DFT results

[MACE-MPA-0 (machine-learned potential)] YAgOSe [P4/nmm, No. 129]: bulk modulus = 63 GPa
[MACE-MPA-0 (machine-learned potential)] Li2Lu2STe3 [C2, No. 5]: bulk modulus = 21 GPa
[PBEsol] Ba3Sc2ZrO9 [P-3m1, No. 164]: bulk modulus = 136 GPa
[HISS] CsRb2TcO4 [I-4, No. 82]: bulk modulus = 28 GPa
[PBEsol] Ti2WC2Si [P-6m2]: bulk modulus = 229 GPa
[MACE-MPA-0+D3(BJ) (machine-learned potential)] CsKSe [F-43m]: bulk modulus = 12 GPa
[HISS] B4P2BiSb [P-4m2, No. 115]: bulk modulus = 137 GPa
[HSE06] ZrNbAl4 [F-43m, No. 216]: bulk modulus = 136 GPa